{"formula": "4H-carborundum", "case": "boron atom occupying a carbon lattice site next to interstitial carbon (B_C–C_i)", "xc": "HSE", "remark": "B_C–C_i(+2) has rearranged away from the named sites", "magnetic moment (q = +2) [Bohr magnetons]": 1}